Calculated properties

Task: estimate the HSE06 result for the Pb_Sb defect in BiSbTe₃ (#10) (atomically ordered alloy).
Answer: nearest-neighbor Pb-Te distance (charge state -1) 3.15 Å and distance of the Pb atom from the lattice site, charge -1 0.07 Å